Pt3Pd3Na2GeSi3 in Cm, He interstitial by DFT-r2SCAN → change of the cell's net moment with one He atom added 0.00 μB
Ga3PdNi2 in Cmmm, He interstitial by DFT-r2SCAN → change of the cell's net moment with one He atom added 0.00 μB
Ti3Ge in I-4, interstitial He by DFT-r2SCAN → change of the cell's net moment with one He atom added 0.00 μB
α-Ta3Ge, He interstitial by DFT-r2SCAN → change of the cell's net moment with one He atom added 0.00 μB
Pd14Y5 in P-1, He interstitial by DFT-r2SCAN → change of the cell's net moment with one He atom added 0.00 μB
Os2EuP2 in I4/mmm, He interstitial by DFT-r2SCAN → change of the cell's net moment with one He atom added 0.24 μB
AgTaO3 (silver tantalate) in Pnma, He interstitial by DFT-r2SCAN → change of the cell's net moment with one He atom added 0.00 μB
Nb4Zr2Lu4GeC8 in P2/m, He interstitial by DFT-r2SCAN → change of the cell's net moment with one He atom added 1.33 μB
Ir7Ca4As6 in Im-3m, He interstitial by DFT-r2SCAN → change of the cell's net moment with one He atom added 0.00 μB
IrY3C in Cmcm, He interstitial by DFT-r2SCAN → change of the cell's net moment with one He atom added -0.40 μB